Relaxed structures from a DFT study of perovskite SrTiO3 with 4 Ba for Sr in 8 formula units; one quasi-random cell, (110) film at -2% biaxial strain

They can include metastable forms, forms that only their symmetry keeps from distorting, and reference structures, such as a clean host or a free molecule. Many lattices were held, and may come from another functional. Learned potentials proposed many of the starting structures, and made any amorphous part.

A crystal, started in the perovskite structure (BaSrTi2O6), relaxed in PBEsol while clamped as a (110) film:
{"group": "Ama2", "cell": {"a": 7.724, "b": 10.924, "c": 11.307}, "sites": [["Ba", "4b", 0.25, 0.0001, 0.4976], ["Ba", "4b", 0.25, 0.2498, 0.2481], ["O", "4b", 0.25, 0.0019, 0.7578], ["O", "4b", 0.25, 0.2452, 0.0048], ["O", "4b", 0.25, 0.2538, 0.5049], ["O", "4b", 0.25, 0.4988, 0.7519], ["O", "8c", 0.0014, 0.1225, 0.8809], ["O", "8c", 0.0032, 0.3718, 0.8767], ["O", "8c", 0.0033, 0.1261, 0.6309], ["O", "8c", 0.0036, 0.3768, 0.6268], ["Sr", "4b", 0.25, 0.2508, 0.744], ["Sr", "4b", 0.25, 0.4998, 0.4952], ["Ti", "4a", 0, 0, 0.2417], ["Ti", "4a", 0, 0, 0.7449], ["Ti", "8c", 0.0006, 0.2469, 0.9932]]}

A crystal, started in the perovskite structure (BaSrTi2O6), relaxed in r2SCAN+rVV10 while clamped as a (110) film:
{"group": "Ama2", "cell": {"a": 7.742, "b": 10.949, "c": 11.323}, "sites": [["Ba", "4b", 0.25, 0.0001, 0.4979], ["Ba", "4b", 0.25, 0.2499, 0.2484], ["O", "4b", 0.25, 0.0021, 0.7576], ["O", "4b", 0.25, 0.2451, 0.0037], ["O", "4b", 0.25, 0.2541, 0.5045], ["O", "4b", 0.25, 0.4984, 0.7507], ["O", "8c", 0.0017, 0.1226, 0.8809], ["O", "8c", 0.0032, 0.3715, 0.8763], ["O", "8c", 0.0033, 0.3771, 0.6264], ["O", "8c", 0.0035, 0.126, 0.631], ["Sr", "4b", 0.25, 0.2506, 0.7453], ["Sr", "4b", 0.25, 0.4998, 0.4962], ["Ti", "4a", 0, 0, 0.2418], ["Ti", "4a", 0, 0, 0.7454], ["Ti", "8c", 0.0005, 0.2466, 0.9935]]}

A crystal, started in the perovskite structure (BaSrTi2O6), relaxed in LDA while clamped as a (110) film:
{"group": "Ama2", "cell": {"a": 7.646, "b": 10.813, "c": 11.192}, "sites": [["Ba", "4b", 0.25, 0, 0.4984], ["Ba", "4b", 0.25, 0.2498, 0.2489], ["O", "4b", 0.25, 0.002, 0.757], ["O", "4b", 0.25, 0.2452, 0.0038], ["O", "4b", 0.25, 0.2539, 0.5038], ["O", "4b", 0.25, 0.4987, 0.7507], ["O", "8c", 0.0018, 0.1224, 0.8797], ["O", "8c", 0.0035, 0.3722, 0.8753], ["O", "8c", 0.0035, 0.1265, 0.6297], ["O", "8c", 0.0036, 0.3768, 0.6255], ["Sr", "4b", 0.25, 0.2506, 0.7459], ["Sr", "4b", 0.25, 0.4999, 0.4968], ["Ti", "4a", 0, 0, 0.2441], ["Ti", "4a", 0, 0, 0.7469], ["Ti", "8c", 0.0004, 0.2468, 0.9954]]}
